Simulation summary

According to r²SCAN+rVV10 with HSE06 band edges, the BeSe (110)/Mg₂Si (110) heterojunction has a VBM of the film relative to the substrate of -1.44 eV and a CBM of the film relative to the substrate of 1.36 eV. According to r²SCAN+rVV10 with HSE06 band edges, the LaOBr (001)/RuP₂ (101) heterojunction has a VBM of the film relative to the substrate of -2.37 eV and a CBM of the film relative to the substrate of 1.60 eV. At the r²SCAN+rVV10 with HSE06 band edges level, the KNdS₂ (0001)/Ge₂Sb₂Te₅ (0001) heterojunction (remark: 4f levels left out) shows a VBM of the film relative to the substrate of 0.16 eV and a CBM of the film relative to the substrate of 2.90 eV. At the r²SCAN+rVV10 with HSE06 band edges level, I-42d CuInS2(110) on Pnma SrTa2O6(001) shows a VBM of the film relative to the substrate of 2.26 eV and a CBM of the film relative to the substrate of -1.36 eV. According to r²SCAN+rVV10, I-42d ZnGeP2(100) on F-43m AlP(100), fit 2 (remark: not checked against measurements) has a VBM of the film relative to the substrate of 0.69 eV and a CBM of the film relative to the substrate of 0.21 eV. At the r²SCAN+rVV10 with HSE06 band edges level, Pnma YF3(010) on P212121 Ag2SiO3(011) shows a VBM of the film relative to the substrate of -3.60 eV and a CBM of the film relative to the substrate of 4.69 eV. At the r²SCAN+rVV10 with dielectric-dependent hybrid r²SCAN band edges level, the AlSb (110)/AgInSe₂ (110) heterojunction, lattice match 4 (remark: this method missed its lab check) shows a VBM of the film relative to the substrate of 0.87 eV and a CBM of the film relative to the substrate of 1.50 eV. According to r²SCAN+rVV10 with HSE06 band edges, the YInO₃ (112̄0)/HfGeTe₄ (010) heterojunction has a VBM of the film relative to the substrate of -1.90 eV and a CBM of the film relative to the substrate of 1.02 eV. At the r²SCAN+rVV10 with HSE06 band edges level, P4/nmm SnO(001) on I41/a BaWO4(001) shows a VBM of the film relative to the substrate of 3.90 eV and a CBM of the film relative to the substrate of -2.08 eV. According to r²SCAN+rVV10 with HSE06 band edges, the AgAlTe₂ (110)/AgGaTe₂ (110) heterojunction, lattice match 4 (remark: this method missed its lab check) has a VBM of the film relative to the substrate of -0.46 eV and a CBM of the film relative to the substrate of 0.45 eV. According to r²SCAN+rVV10, the ZnSnSb₂ (110)/AgGaTe₂ (110) heterojunction (remark: not checked against measurements) has a VBM of the film relative to the substrate of 0.47 eV and a CBM of the film relative to the substrate of -0.09 eV. At the r²SCAN+rVV10 with HSE06 band edges level, the Mg₂Sn (111)/MnPS₃ (001) heterojunction shows a VBM of the film relative to the substrate of 2.65 eV and a CBM of the film relative to the substrate of -0.29 eV. At the r²SCAN+rVV10 with HSE06 band edges level, the cubic ZnS (100)/Ta₃N₅ (110) heterojunction shows a VBM of the film relative to the substrate of 0.56 eV and a CBM of the film relative to the substrate of 1.73 eV. According to r²SCAN+rVV10 with dielectric-dependent hybrid r²SCAN band edges, the CdGeAs₂ (100)/MgSiAs₂ (001) heterojunction, lattice match 3 (remark: not checked against measurements) has a VBM of the film relative to the substrate of 0.51 eV and a CBM of the film relative to the substrate of -1.01 eV. According to r²SCAN+rVV10 with HSE06 band edges, R3m InSe(0001) on P-4m2 AlGaAs2(100) [zincblende (110)] has a VBM of the film relative to the substrate of -0.25 eV and a CBM of the film relative to the substrate of -0.87 eV. At the hybrid DFT (HSE06) level, the CuGaSe₂ (101)/ZnSnP₂ (101) heterojunction, lattice match 2 (remark: this method missed its lab check) shows a VBM of the film relative to the substrate of -0.11 eV and a CBM of the film relative to the substrate of -0.46 eV.